compound, symmetry, case, measured, theory, remark, result
orthorhombic AcCoC2, "Amm2, no. 38", neutral vacancy on the carbon sublattice, -, r²SCAN, -, change of the net moment by a vacancy 0.00 μB
GdTiSbO6, Pna21, -, -, r²SCAN, the magnetic order is undecided, magnetic moment 0.00 μB/atom
orthorhombic TaGe, "Pnma, no. 62", -, -, r²SCAN, -, mean surface energy of the equilibrium shape 0.902 J/m²; share of the equilibrium shape on its main form of face 43 %; flatness of the equilibrium shape 1.14; elongation of the equilibrium shape 1.42; sphericity of the equilibrium shape 0.85; formation energy of a 5 nm particle 0.061 eV per atom
Ag3VO4, I-42m, -, -, HSE06, -, calculated least direct gap 2.35 eV
monoclinic Se2O5, "P2_1/c, no. 14", phosphorus at the selenium position, -, "the study of a defect (r2SCAN+rVV10, against HSE06's band edges)", -, "defect's formation energy in mid-gap, under the growth that favours it -0.68 eV"
1T-TiTe2, P-3m1, -, "density 6.26 g/cm³ (CdI2 type, X-ray diffraction)", optB86b-vdW, -, density 6.34 g/cm³; energy above competing phases -28 meV/atom; states at Fermi level 0.50 per eV per atom
Sr8Al11SbO24Se2, P-4, -, -, HSE06, -, calculated band gap with spin-orbit coupling 2.88 eV; density 3.34 g/cm³; energy above competing phases 59 meV/atom
triclinic Bi8CoIn7O24, "P1, no. 1", no spin, -, r2SCANh, -, density 8.76 g/cm³
monoclinic Pb15CuS48, "Cm, no. 8", (20-1) facet, -, r2SCAN+rVV10, -, surface energy 0.18 J/m2
tetragonal Mn2Pd3, "I4/mmm, no. 139", (110) facet, -, RPBE, -, surface energy 1.36 J/m2
BaCuSi2O6, I41/acd, -, -, r²SCAN, -, density 4.18 g/cm³; energy above competing phases -1 meV/atom; cohesive energy 5.93 eV/atom
LiAg7Ga8O16, P1, (-111) surface, -, r²SCAN, may be polar, surface energy 0.94 J/m2
rhombohedral CaMgS2, "R-3m, no. 166", (10-14) facet, -, r²SCAN, -, ionization potential 5.29 eV
monoclinic K7NaPb4Cl16, "Cm, no. 8", -, -, r2SCAN+rVV10, -, bulk modulus 21 GPa
orthorhombic Sr2Pd2Bi3, "Cmcm, no. 63", -, -, r2SCAN+rVV10, -, formation energy -0.70 eV/atom
orthorhombic Bi2I4O13, "P2_12_12_1, no. 19", -, -, r2SCAN+rVV10, -, formation energy -0.68 eV/atom